{"formula": "V₂SiO₅", "sg": "I4₁/amd, no. 141", "case": "Ge_Si, 1 in every 4 substituted", "xc": "MS0", "net spin moment of the cell [μB]": 16, "largest spin moment on one atom [μB]": 1.880}
{"formula": "FeCo₃Ni₂", "sg": "C2/m, no. 12", "xc": "DFT-PBEsol", "energy of formation [eV per atom]": 0.00}
{"formula": "Sc₄Te₄Se", "sg": "C2/m, no. 12", "xc": "DFT (LDA)", "density of states within about 0.2 eV of the Fermi level [states/eV per atom]": 0.467}
{"formula": "Ti2Al5", "sg": "C2/m", "case": "(100) surface, 17.0 Å film", "xc": "hybrid DFT (HSE06)", "computed band gap [eV]": 0.00}
{"formula": "LaAg₂Al₂", "sg": "I4/mmm, no. 139", "xc": "DFT (r2SCAN)", "density of states within about 0.2 eV of the Fermi level [states/eV per atom]": 0.556}
{"formula": "Ir₄Pt₅", "sg": "I4/mmm, no. 139", "case": "(100) face, 8.2 Å slab", "xc": "DFT (r2SCAN)", "surface energy [J/m²]": 2.31}
{"formula": "MgLa₂O₄", "sg": "Cmce, no. 64", "case": "(110) face, 10.0 Å slab", "xc": "hybrid DFT (HSE06)", "computed band gap [eV]": 4.31}
{"formula": "VFePt2", "sg": "Pmmn", "case": "(100) surface, 6.4 Å film", "xc": "PBEsol+DMFT", "largest lasting moment of a d shell in the paramagnet [μB]": 2.438, "largest instantaneous moment of a d shell [μB]": 2.705}
{"formula": "LiCN", "sg": "Pnma, no. 62", "case": "(010) face, 9.1 Å slab", "xc": "PBEsol+D3(BJ)", "computed band gap [eV]": 6.01}
{"formula": "Pd₅Au", "sg": "C2/m, no. 12", "case": "V_Pd (q = 0) (site 3 of 3), supercell size: 36 atoms", "xc": "DFT (r2SCAN)", "mean outward shift of the defect site's first shell of neighbours [Å]": -0.038, "largest shift of a host atom [Å]": 0.070}
{"formula": "Zr3GeO8", "sg": "I-42m", "case": "Pd substituting for Zr (4-fold site), 1 in 12", "xc": "hybrid DFT (HSE06)", "lattice constant a [Å]": 4.988, "lattice constant c [Å]": 10.51, "mean distance from the doped site to its 4 nearest neighbours [Å]": 1.995, "change in volume per atom [%]": -0.032}
{"formula": "Li₂MgIn", "sg": "Fm-3m, no. 225", "case": "(110) face, 7.0 Å slab", "xc": "rMS-RPBEl", "density of states within about 0.2 eV of the Fermi level [states/eV per atom]": 0.444}
{"formula": "MnCo₅Al₄", "sg": "P4/mmm, no. 123", "case": "V_Al (q = 0) (site 2 of 2), supercell size: 40 atoms", "xc": "DFT (r2SCAN)", "density of states within about 0.4 eV of the Fermi level [states/eV per atom]": 0.524, "spin polarisation near the Fermi level [%]": 24.68, "largest spin moment on one atom [μB]": 3.212}
{"formula": "In₂AlSb₃", "sg": "Pmmn, no. 59", "xc": "hybrid DFT (HSE06)", "computed band gap [eV]": 0.00}
{"formula": "MgSn3", "sg": "I4/mmm", "case": "Ga substituting for Sn (site 2 of 2), 1 in 24", "xc": "MACE-MPA-0 (machine-learned potential)", "substitution energy [eV]": -0.03}
{"formula": "Rb2HgO2", "sg": "I4/mmm", "case": "(110) surface, 8.7 Å film", "xc": "HSE12s+SOC", "electron affinity [eV]": 1.20}
{"formula": "ZrRhGe", "sg": "Pnma, no. 62", "case": "(010) face, 8.0 Å slab", "xc": "DFT-PBEsol", "density of states within about 0.2 eV of the Fermi level [states/eV per atom]": 0.745}
{"formula": "In₅NP₂As₂", "sg": "Cm, no. 8", "case": "As_P (q = 0) (site 2 of 2), supercell size: 30 atoms", "xc": "DFT (r2SCAN)", "computed gap between filled and empty levels [eV]": 0.000}
{"formula": "CsUAuSe3", "sg": "Cmcm", "xc": "DFT-PBEsol", "density of states within about 0.4 eV of the Fermi level [states/eV per atom]": 1.018, "spin polarisation near the Fermi level [%]": 99.11, "largest spin moment on one atom [μB]": 1.915}
{"formula": "Cs₂ThI₆", "sg": "P-3m1, no. 164", "case": "Cl_I, 1 in every 18 substituted", "xc": "hybrid DFT (HSE06)", "lattice constant a [Å]": 8.595, "lattice constant c [Å]": 7.183, "mean distance from the doped site to its nearest neighbour [Å]": 2.626, "change in volume per atom [%]": -0.522}
{"formula": "CdZn₂HgS₃Se", "sg": "P1, no. 1", "xc": "MACE-MPA-0 (machine-learned potential)", "bulk modulus [GPa]": 53}
{"formula": "ZnAl3", "sg": "C2/m", "case": "(010) surface, 5.6 Å film", "xc": "hybrid DFT (HSE06)", "work function [eV]": 4.33}
{"formula": "Sr₂Pd₃InSn₄", "sg": "P-4m2, no. 115", "case": "Pd_Sn (q = 0) (site 3 of 3), supercell size: 30 atoms", "xc": "r²SCAN+SOC", "density of states within about 0.4 eV of the Fermi level [states/eV per atom]": 0.440}
{"formula": "PdNi₃", "sg": "R-3m, no. 166", "case": "(10-10) face, 5.2 Å slab", "xc": "hybrid DFT (HSE06)", "density of states within about 0.2 eV of the Fermi level [states/eV per atom]": 0.249, "spin polarisation near the Fermi level [%]": -9.91, "largest spin moment on one atom [μB]": 1.365}